When the elementary step *OH → *H + *O on Rh(100) is calculated with optB88-vdW//rev-vdW-DF2 (remark: the same calculation in rev-vdW-DF2 missed its lab check), the activation barrier relative to the adsorbed reactant is 0.92 eV.